ZnH2C4O4 (space group C2/c) by DFT (r2SCAN) -> electrons per atom (filled shells, O 2p) 4.8, band centre from the valence band top (filled shells, O 2p) -2.87 eV
TaP2NCl12 (space group C2/c, no. 15) by hybrid DFT (HSE06) -> calculated least direct gap 4.21 eV, calculated band gap with spin-orbit coupling 4.10 eV, calculated least direct gap with spin-orbit coupling 4.14 eV
Mg2NbMoO6 (space group R3, no. 146) by r2SCAN+U -> largest spin moment within a sphere 1.71 μB
Hf3Zr3AuSb2 (space group P-62m, no. 189) by DFT (r2SCAN) -> electrons per atom (filled shells, Sb 5s) 1.4, band centre from the Fermi level (filled shells, Sb 5s) -10.37 eV, electrons per atom (filled shells, Sb 5p) 3.6, band centre from the Fermi level (filled shells, Sb 5p) -3.75 eV